First-principles data

* tetragonal Ag4 Co1 Sc5 (space group P4/mmm, tetragonal), (110) surface, 4.6-Å-thick slab: HSE (remark: doubtful) net magnetization 0.01 μ_B/atom
* trigonal Co3 Fe1 Ni8 (space group P3̄1m, trigonal), (101̄0) surface, 11.0-Å-thick slab: HSE (remark: doubtful: the cells may be in different spin or electronic states, so their differences needn't come from the stated change) net magnetization 1.31 μ_B/atom
* ferberite (FeWO4) (space group P2/c): GGA-PBEsol net magnetization 0.67 μ_B/atom
* orthorhombic Co7 Rh3 (space group Amm2, orthorhombic), (110) surface, 7.8-Å-thick slab: r²SCAN net magnetization 1.64 μ_B/atom
* monoclinic Au1 Fe1 La3 (space group C2/m, monoclinic), (010) surface, 5.7-Å-thick slab: r²SCAN net magnetization 0.09 μ_B/atom
* orthorhombic As1 Ba1 Ni1 P1 V1 (space group C222₁, orthorhombic): optB88-vdW net magnetization 0.20 μ_B/atom
* Np2Ni2In (space group P4/mbm), (100) surface, 7.0 Å film: GGA-PBEsol (remark: not the ground state) net magnetization 1.53 μ_B/atom
* monoclinic Ag2 Se4 Tl2 U1 (space group C2/m, monoclinic), (010) surface, 4.2-Å-thick slab: r²SCAN net magnetization 0.22 μ_B/atom